DFT results

| Compound | System | Theory | Remark | CB velocity ratio (doped/undoped, corrected for zone folding, at the E_F expected for 1 e⁻ per dopant) | Spectral weight of the unfolded conduction band at the hypothetical E_F for n = N_dopant [%] | Fraction of conduction-band weight on silicon at the level one electron per dopant would fill to [%] | Contribution of the replaced host atom to the conduction band before doping, at the Fermi level for one electron per dopant [%] |
|---|---|---|---|---|---|---|---|
| Zn2SnO4 (P4122) with Si on 25% of the Sn sites (3.1×10²¹ cm⁻³) | periodic array of neutral dopants, at the undoped r2SCAN lattice, no spin-orbit coupling | TASK on r2SCAN geometries | not checked against measurements | 1 | 92 | 1.0 | 6.4 |